{"formula": "α-cristobalite SiO2(101) with 4.9 single silanols per nm²", "case": "reaction Mg-O-H* + TiCl4 → Mg-O-TiCl3* + HCl (next cycle's ligand exchange; following O-H* + MgCp2 → O-Mg(C5H5)* + CpH and then O-Mg(C5H5)* + H2O → O-Mg(OH)* + CpH; the grafted Mg is bonded to two O and one OH of the surface), 1.63 nm² cell", "xc": "transition-state theory on RPBE//r2SCAN+rVV10", "remark": "r2SCAN+rVV10 missed its lab check on barriers; other bonds change too; the reference surface relaxed to a lower form; the starting fragment isn't quite the equation's", "log10 of the rate constant of crossing the barrier in s⁻¹ (from the adsorbed state, 100 °C)": 7.5, "log10 of the rate constant of crossing the barrier in s⁻¹ (from the adsorbed state, 200 °C)": 8.6, "log10 of the rate constant of crossing the barrier in s⁻¹ (from the adsorbed state, 300 °C)": 9.3, "log10 of the rate constant of crossing the barrier in s⁻¹ (from the adsorbed state, 400 °C)": 9.8}